Task: estimate the DFT-HSE06 result for Ba₃WN₄ (#61).
Answer: computed band gap 2.93 eV

Q: What does DFT-HSE06 give for Y2CrO6 (Pnma)?
A: The computed band gap is 3.21 eV.

Task: estimate the DFT-r2SCAN result for CaAgHgScO₄ (#10).
Answer: bulk modulus B0 108 GPa

Task: estimate the a search for surface states (r2SCAN) result for TlGaTe₂ (#15).
Answer: computed portion of the bandgap spanned by surface states 0.00 eV, computed band gap narrowing due to occupied surface states 0.00 eV and computed energy depth to which empty surface states extend into the bandgap 0.00 eV